Mo₃Si (space group Pm3̄n), unsupported 0.78-nm-thick nanosheet with (110) faces, made, 9 atomic planes, both outermost planes Si, [001] transport at 300 K by PBEsol + non-self-consistent spin-orbit coupling on rescaled r2SCAN geometries (remark: not checked against measurements) => width-normalized ballistic conductance 5.06 G₀/nm, ballistic Landauer conductance per cross-sectional area G/A 0.507 ×10¹⁵ S/m², ratio of ballistic conductance per cross-sectional area to that of the bulk 0.630, conductivity ratio σ/σ_bulk assuming equal, constant relaxation times 0.357
Ag (space group Fm3̄m), unsupported 1.16-nm-thick nanosheet with (110) faces, made, 8-layer slab at 300 K, current in the [11̄0] direction by PBEsol on rescaled r2SCAN geometries (remark: not checked against measurements) => width-normalized ballistic conductance 14.5 G₀/nm, ballistic Landauer conductance per cross-sectional area G/A 0.982 ×10¹⁵ S/m², ratio of ballistic conductance per cross-sectional area to that of the bulk 1.06, conductivity ratio σ/σ_bulk assuming equal, constant relaxation times 0.984